Computed values

Calculations on Gd on Ga's site in ZnInGaO4 in R3m (ordered model, neutral) with DFT-PBEsol yield an on-site force constant of Gd along the softest direction of 18.0 eV/Å², an on-site force constant of Gd along the intermediate principal axis of 22.1 eV/Å² and an on-site IFC of Gd (stiffest axis) of 22.1 eV/Å².